Simulation summary

SrPdF6 (#225) ((001)-plane biaxial strain: +2%) was studied in DFT (r2SCAN), where its energy relative to the unstrained structure equals 6.376 meV/atom and its average in-plane stress (tensile positive) equals 2.386 GPa. ordered Hf0.5Zr0.5O2 (#7) was studied in revPBE0, where its computed band-gap energy equals 6.38 eV. Within r²SCAN+rVV10+SOC, SrLaAu2P2 (#164) (uniaxial [11-20] strain of -2.4%) is found to have a computed band-gap energy of 0.00 eV. ZrRh2Cu (P4/mmm) was studied in DFT (PBEsol), where its lowest optical phonon frequency at Γ (imaginary shown as negative) equals 144.2 cm⁻¹, its basal-plane ρe-ph at room temperature equals 18.24 micro-ohm cm, its phonon-limited resistivity along the c axis at room temperature equals 27.64 micro-ohm cm, its electron-phonon coupling strength λ equals 0.325 and its electron mean free path at room temperature equals 7.197 nm. Within v2-sregTM, Zn5Cu4 (#139) (at 16 GPa) is found to have a density of states within about 0.2 eV of the Fermi energy of 0.206 states/eV per atom. Within HSE06+BSE, zircon-type hafnium(IV) silicate (uniaxial [110] strain of -3%) is found to have an exciton binding energy (lowest direct state) of 0.970 eV, a lowest dipole-allowed exciton energy of 6.662 eV and a real part of the complex refractive index at 589 nm with excitonic effects of 2.015. CdBe2S2Se (#44) was studied in r²SCAN+D4, where its effective mass of electrons equals 0.45 m₀. Within DFT (r2SCAN), Ca2AuCu3 (Cm) is found to have a formation energy of -0.30 eV/atom. Within DFT (r2SCAN), Al2NP (#156) is found to have a cell volume per atom of 15.0 Å^3/atom. Zr2MoRh (#123) was studied in DFT (PBEsol), where its cell volume per atom equals 17.6 Å^3/atom. Within DFT-LDA, Ag2ZnSnS3Se (#8) is found to have a computed band-gap energy of 0.00 eV. Na2MnSnSe4 (#82) was studied in DFT-LDA, where its maximum local spin moment equals 3.943 μ_B.